Calculated properties

Within PBEsol + Landauer transport, Al in the core of the Σ13 (431)[-111] STGB in FCC Cu (solute in place of Cu, solute density per area 3.07 nm⁻²) (remark: the same calculation in r2SCAN missed its lab check on pure metals' clean boundaries; may not be converged) is found to have a Δγ_GB (specific resistance change from the clean GB) of 0.034 fΩ m², an area-normalized resistance of 0.175 fΩ m², an average electron reflection coefficient of 16.8 % and a Landauer G/A of 0.9633 ×10¹⁵ S/m².

Si at the Σ5 (310)[001] symmetric tilt grain boundary in fcc Al (substituting for Al, 3.96 solute atoms per nm²) was studied in r2SCAN + Landauer transport (remark: this method missed its lab check on pure metals' clean boundaries; may not be converged), where its Δγ_GB (specific resistance change from the clean GB) equals 0.024 fΩ m², its area-normalized resistance equals 0.370 fΩ m², its average electron reflection coefficient equals 34.7 % and its Landauer G/A equals 0.9385 ×10¹⁵ S/m².

S at the Σ3(112)[1-10] symmetric tilt GB in fcc Rh (interstitial impurity, 5.65 impurity atoms per nm²) was studied in LAK + Landauer transport (remark: the same calculation in r2SCAN missed its lab check on pure metals' clean boundaries; the solute changed the boundary's structure; the functionals differ widely on the added resistance; may not be converged), where its Δγ_GB (specific resistance change from the clean GB) equals 0.158 fΩ m², its area-normalized resistance equals 0.505 fΩ m², its average electron reflection coefficient equals 54.1 % and its Landauer G/A equals 1.071 ×10¹⁵ S/m².

Within PBEsol + Landauer transport, an interstitial C solute at the (131) twin grain boundary in C54-type TiSi2 (2.74 solute atoms per nm², with a the shortest axis and c the longest) (remark: the same calculation in r2SCAN missed its lab check on pure metals' clean boundaries; may not be converged) is found to have a Δγ_GB (specific resistance change from the clean GB) of -0.34 fΩ m², an area-normalized resistance of 1.58 fΩ m², an average electron reflection coefficient of 49.7 % and a Landauer G/A of 0.3135 ×10¹⁵ S/m².

Within LDA + Landauer transport, Co impurity at the hcp Ru (10-11)[1-210] symmetric tilt GB (solute in place of Ru, solute density per area 1.52 nm⁻²) (remark: the same calculation in r2SCAN missed its lab check on pure metals' clean boundaries; the functionals differ widely on the added resistance; what a magnetic solute adds depends strongly on the functional; the functionals differ on the solute's moment; may not be converged; its magnetic state is unsure) is found to have a Δγ_GB (specific resistance change from the clean GB) of 0.020 fΩ m², an area-normalized resistance of 0.303 fΩ m², an average electron reflection coefficient of 32.9 % and a Landauer G/A of 1.088 ×10¹⁵ S/m².

Within PBEsol + Landauer transport, Sn substituting for Si at the (110) twin boundary in MnP-type NiSi (1.47 solute atoms per nm²) (remark: the same calculation in r2SCAN missed its lab check on pure metals' clean boundaries; may not be converged) is found to have a Δγ_GB (specific resistance change from the clean GB) of 0.11 fΩ m², an area-normalized resistance of 1.26 fΩ m², an average electron reflection coefficient of 43.7 % and a Landauer G/A of 0.3470 ×10¹⁵ S/m².

Cl at the Σ7 (321)[-111] symmetric tilt grain boundary in fcc Ir (substituting for Ir, 3.62 solute atoms per nm²) was studied in LAK + Landauer transport (remark: the same calculation in r2SCAN missed its lab check on pure metals' clean boundaries; the solute changed the boundary's structure; may not be converged), where its Δγ_GB (specific resistance change from the clean GB) equals -0.018 fΩ m², its area-normalized resistance equals 0.799 fΩ m², its average electron reflection coefficient equals 61.2 % and its Landauer G/A equals 0.7663 ×10¹⁵ S/m².

Within r2SCAN + Landauer transport, Mo substituting for Si at the asymmetric 60° grain boundary (-9 3 4)/(-5 -1 20) in C11b MoSi2 (energetically preferred among the arrangements tried, N_antisite/A = 1.66 nm⁻²) (remark: this method missed its lab check on pure metals' clean boundaries; includes any change in the boundary's own structure; a lower structure may exist; sensitive to the cell, as the crystal has few channels) is found to have a Δγ_GB (specific resistance change from the clean GB) of -1.3 fΩ m².